First-principles data

1. F at the (11-24)[1-100] symmetric tilt grain boundary in hcp Ru, 1.55 solute atoms per nm²: r2SCAN (remark: this method missed its lab check) min. E_seg, E(most stable segregation site) − E(most stable site in bulk Ru) -1.88 eV